{"compound": "InGaZnO4 in a low-density amorphous state at 4.75 g/cm³", "system": "O atom (bonded to 1 In, 1 Ga and 1 Zn; 2.81 Å from the defect) at an O vacancy holding one H (charge -1; as H on metal; the missing O was bonded to 2 In and 1 Ga; nearest metals Ga at 1.7 Å, In at 2.6 Å, Ga at 3.2 Å, Zn at 3.3 Å and In at 3.5 Å)", "method": "HSE06 on r2SCAN geometries", "remark": "such values missed their lab check; a learned potential made the glass; it may ionize in a larger cell; metals trap two of the electrons, and in HSE06 such forms are almost never as stable as charge +1", "¹⁷O quadrupolar coupling constant C_Q [MHz]": 5.58}
{"compound": "amorphous indium gallium zinc oxide with an atomic ratio of In:Ga:Zn = 3:2:1", "system": "O atom (bonded to 2 In and 1 Ga at 1.89 to 2.18 Å), undefected host, quenched structure no. 1", "method": "HSE06 on r2SCAN geometries", "remark": "such values missed their lab check; a learned potential made the glass", "¹⁷O quadrupolar coupling constant C_Q [MHz]": -3.01}
{"compound": "amorphous indium gallium zinc oxide with an atomic ratio of In:Ga:Zn = 2:2:1", "system": "O atom (bonded to 1 In, 1 Ga and 2 Zn; 3.49 Å from the defect) at interstitial H (charge +1; as a hydroxyl; nearest metals Zn at 2.3 Å, Zn at 2.5 Å, In at 2.7 Å, Ga at 2.9 Å and Ga at 3.0 Å)", "method": "HSE06 on r2SCAN geometries", "remark": "such values missed their lab check; a learned potential made the glass; includes a lasting rearrangement of the glass", "¹⁷O quadrupolar coupling constant C_Q [MHz]": -2.45}
{"compound": "amorphous indium gallium zinc oxide with an atomic ratio of In:Ga:Zn = 5:1:3", "system": "O atom (bonded to 4 In; 2.54 Å from the defect) at an O vacancy holding one H (charge +1; as H on metal; the missing O was bonded to 3 In and 1 Zn; nearest metals Zn at 1.8 Å, In at 2.2 Å, In at 2.3 Å, In at 2.5 Å and In at 3.6 Å)", "method": "HSE06 on r2SCAN geometries", "remark": "such values missed their lab check; a learned potential made the glass", "¹⁷O quadrupolar coupling constant C_Q [MHz]": 2.70}
{"compound": "amorphous indium gallium zinc oxide with an atomic ratio of In:Ga:Zn = 2:1:1", "system": "O atom (bonded to 2 In, 1 Ga and 1 Zn; 3.95 Å from the defect) at interstitial H (charge -1; as H on metal; nearest metals Zn at 1.5 Å, Ga at 2.1 Å, In at 2.6 Å, In at 3.2 Å and Ga at 3.5 Å)", "method": "HSE06 on r2SCAN geometries", "remark": "such values missed their lab check; a learned potential made the glass; usually not the lowest form at this charge; the sign means little, as η is near 1", "¹⁷O quadrupolar coupling constant C_Q [MHz]": -0.95}
{"compound": "amorphous In-Ga-Zn oxide (In:Ga:Zn = 3:1:2)", "system": "O atom (bonded to 3 In and 1 Zn; 3.90 Å from the defect) at an O vacancy (charge +2; the missing O was bonded to 2 In and 2 Zn; nearest metals Zn at 1.9 Å, In at 2.2 Å, In at 2.3 Å, Zn at 2.5 Å and In at 3.6 Å)", "method": "r2SCAN", "remark": "such values missed their lab check; a learned potential made the glass", "¹⁷O quadrupolar coupling constant C_Q [MHz]": -2.60, "EFG tensor asymmetry": 0.46}
{"compound": "amorphous indium gallium zinc oxide with an atomic ratio of In:Ga:Zn = 1:3:2", "system": "O atom (bonded to 2 Ga and 1 Zn at 1.82 to 2.00 Å), undefected host, quenched structure no. 3", "method": "r2SCAN with semicore states", "remark": "such values missed their lab check; a learned potential made the glass", "¹⁷O quadrupolar coupling constant C_Q [MHz]": 4.83}
{"compound": "amorphous In-Ga-Zn oxide (In:Ga:Zn = 1:1:4)", "system": "O atom (bonded to 2 In, 1 Ga and 1 Zn; 3.74 Å from the defect) at interstitial H (charge -1; as a hydroxyl; nearest metals Ga at 2.5 Å, Zn at 2.6 Å, Zn at 2.6 Å, In at 2.6 Å and Zn at 2.7 Å)", "method": "HSE06 on r2SCAN geometries", "remark": "such values missed their lab check; a learned potential made the glass; it may ionize in a larger cell; metals trap two of the electrons, and in HSE06 such forms are almost never as stable as charge +1", "¹⁷O quadrupolar coupling constant C_Q [MHz]": 1.99}
{"compound": "amorphous indium gallium zinc oxide with an atomic ratio of In:Ga:Zn = 10:1:1", "system": "O atom (bonded to 3 In and 1 Zn; 3.58 Å from the defect) at an O vacancy holding one H (charge -1; as H on metal; the missing O was bonded to 2 In and 1 Ga; nearest metals Ga at 2.0 Å, In at 2.7 Å, In at 3.0 Å, In at 3.1 Å and In at 3.4 Å)", "method": "r2SCAN", "remark": "such values missed their lab check; a learned potential made the glass; it may ionize in a larger cell; metals trap two of the electrons, and in HSE06 such forms are almost never as stable as charge +1; includes a lasting rearrangement of the glass", "¹⁷O quadrupolar coupling constant C_Q [MHz]": 3.55, "EFG tensor asymmetry": 0.05}
{"compound": "amorphous indium gallium oxide with an atomic In:Ga ratio of 3:1", "system": "O atom (bonded to 4 In; 2.79 Å from the defect) at interstitial H (charge -1; as H on metal; nearest metals In at 1.9 Å, In at 2.0 Å, Ga at 2.8 Å, Ga at 3.2 Å and In at 3.4 Å)", "method": "r2SCAN", "remark": "such values missed their lab check; a learned potential made the glass; usually not the lowest form at this charge", "¹⁷O quadrupolar coupling constant C_Q [MHz]": -1.95, "EFG tensor asymmetry": 0.72}
{"compound": "amorphous In-Ga-Zn oxide (In:Ga:Zn = 4:2:3)", "system": "O atom (bonded to 4 In; to 3 In without the defect; 3.90 Å from the defect) at an O vacancy holding one H (charge -1; as H on metal; the missing O was bonded to 2 In and 2 Ga; nearest metals In at 1.5 Å, Zn at 1.7 Å, In at 2.3 Å, Ga at 2.8 Å and Ga at 3.7 Å)", "method": "r2SCAN", "remark": "such values missed their lab check; a learned potential made the glass; metals trap two of the electrons, and in HSE06 such forms are almost never as stable as charge +1; the sign means little, as η is near 1", "¹⁷O quadrupolar coupling constant C_Q [MHz]": -2.61, "EFG tensor asymmetry": 0.98}